Computed values

Q: What does DFT (PBEsol) give for NbRhCo4 (space group F-43m) (spins parallel)?
A: The spin polarization around the Fermi energy is -61.68 % and the maximum atom-resolved spin moment is 1.354 Bohr magnetons.

Q: What does WC give for orthorhombic Ni3Ag5 (space group Cmmm, orthorhombic) (spins ferromagnetic) (remark: doubtful)?
A: The spin polarization around the Fermi energy is -23.30 %.

Task: estimate the HSE06 hybrid DFT result for rhombohedral Zr2Mo2CrC5 (space group R3m, rhombohedral) (-2% uniaxial strain along [0001]).
Answer: spin polarization around the Fermi energy -9.61 % and maximum atom-resolved spin moment 2.413 Bohr magnetons

Q: What does DFT (PBEsol) give for hexagonal EuCu2Al3 (space group P6/mmm, hexagonal)?
A: The spin polarization around the Fermi energy is 76.80 % and the maximum atom-resolved spin moment is 6.658 Bohr magnetons.

Q: What does DFT (PBEsol) give for tetragonal Hf2MoCo6Al3 (space group P4/mmm, tetragonal)?
A: The spin polarization around the Fermi energy is 1.95 %.

Q: What does LDA+U give for tetragonal LaNd2SnO (space group P4/mmm, tetragonal) (+1% biaxial strain in the (001) plane)?
A: The spin polarization around the Fermi energy is 22.33 % and the maximum atom-resolved spin moment is 3.007 Bohr magnetons.

Task: estimate the r2SCAN meta-GGA result for hexagonal Sr3MnN3 (space group P6_3/m, hexagonal) (-0.5% biaxial strain in the (0001) plane) (remark: doubtful).
Answer: spin polarization around the Fermi energy 64.40 %

Task: estimate the HSE06 hybrid DFT result for tetragonal Co2Pt2Ni3Al7 (space group P4/mmm, tetragonal) (+2% biaxial strain in the (001) plane).
Answer: spin polarization around the Fermi energy 3.65 % and maximum atom-resolved spin moment 1.150 Bohr magnetons

Q: What does DFT (PBEsol) give for orthorhombic Na2FeBr4 (space group Cmmm, orthorhombic) (spins parallel)?
A: The spin polarization around the Fermi energy is -99.97 % and the maximum atom-resolved spin moment is 3.467 Bohr magnetons.

Q: What does r2SCAN meta-GGA give for tetragonal CeIrAl4Sn2 (space group P4/mmm, tetragonal)?
A: The spin polarization around the Fermi energy is 48.21 % and the maximum atom-resolved spin moment is 1.091 Bohr magnetons.

Task: estimate the v2-sregTM result for cubic LuVF6 (space group Fm-3m, cubic).
Answer: spin polarization around the Fermi energy 100 % and maximum atom-resolved spin moment 1.845 Bohr magnetons

Q: What does DFT (PBEsol) give for NbCu7 (space group Fm-3m) (remark: doubtful)?
A: The spin polarization around the Fermi energy is 25.16 %.